Computed values

- h-boron nitride, +3% shear deformation between [11-20] and [1-100]: DFT-LDA strain energy per atom 8.548 meV atom⁻¹, τ 10.47 GPa
- CaNi4O8 [R-3m], -1.5% axial strain along [0001] at fixed cross-section: PET-OMat-S (machine-learned potential) strain energy per atom 1.046 meV atom⁻¹, axial stress under uniaxial loading (tensile positive) -1.898 GPa
- ordered Ga0.75Al0.25P0.25As0.75 [P3m1], +2% equibiaxial strain in (0001), other strain components zero: AM05 strain energy per atom 9.109 meV atom⁻¹, avg. in-plane stress (+ = tension) 3.298 GPa
- SrMg3SnN4 [Cm], +1.5% (001) biaxial strain: rMS-RPBEl strain energy per atom 2.720 meV atom⁻¹, avg. in-plane stress (+ = tension) 2.152 GPa
- LaPdGe2Si [I4mm], +1% (100) biaxial strain: MACE-MPA-0 (machine-learned potential) strain energy per atom 1.751 meV atom⁻¹, avg. in-plane stress (+ = tension) 1.371 GPa
- ordered Cd0.6Hg0.4Se0.2Te0.8 [R3m], -1.6% (10-10) biaxial strain: Stillinger-Weber (force field) strain energy per atom 3.983 meV atom⁻¹, avg. in-plane stress (+ = tension) -1.239 GPa
- delafossite copper aluminum dioxide [R-3m], -3% (11-20) biaxial strain: PET-MAD-S 1.6 (machine-learned potential) strain energy per atom 28.93 meV atom⁻¹, avg. in-plane stress (+ = tension) -16.48 GPa
- wurtzite ZnO [P63mc], -1.2% biaxial strain in the (10-10) plane: r²SCAN strain energy per atom 1.968 meV atom⁻¹, avg. in-plane stress (+ = tension) -2.218 GPa